Simulation summary

When rhombohedral NaInSe₂ in R-3m is calculated with DD-RSH-CAM with spin-orbit coupling, the computed electronic band gap is 2.28 eV.